Computed values

We ran PBEsol on hexagonal perovskite Ba3Ir2MgO9 and found that its shear modulus is 54 GPa and its modulus of elasticity is 140 GPa. When tetragonal AlCa2ClO3 [P4/nmm] is calculated with r²SCAN, the shear modulus is 45 GPa and the modulus of elasticity is 107 GPa. When monoclinic Ag3F8 [P21/c] is calculated with r²SCAN, the shear modulus is 12 GPa and the modulus of elasticity is 32 GPa. When Pd2AuSn2 [P3m1] is calculated with r²SCAN, the shear modulus is 17 GPa and the modulus of elasticity is 50 GPa. When monoclinic Ni3RuV4Zr4 [Pm] is calculated with r²SCAN, the shear modulus is 47 GPa and the modulus of elasticity is 129 GPa. When trigonal GeO4Si [P3121] is calculated with r²SCAN, the shear modulus is 35 GPa and the modulus of elasticity is 83 GPa. When monoclinic O8Si2V3 [P21/c] is calculated with r²SCAN, the shear modulus is 69 GPa and the modulus of elasticity is 177 GPa. We ran r²SCAN+U on Sr2FeAl3O8 [P21] and found that its shear modulus is 43 GPa and its modulus of elasticity is 108 GPa. We ran r²SCAN on orthorhombic Al4BaS7 [Pmn21] and found that its shear modulus is 21 GPa and its modulus of elasticity is 52 GPa. When monoclinic Ba2Hf3O8 [C2/m] is calculated with r²SCAN, the shear modulus is 42 GPa and the modulus of elasticity is 113 GPa. We ran r²SCAN+rVV10 on spinel CdS4Y2 and found that its shear modulus is 23 GPa and its modulus of elasticity is 63 GPa. When tetragonal Ir3Ti4W [I4/mmm] is calculated with r²SCAN, the shear modulus is 84 GPa and the modulus of elasticity is 225 GPa.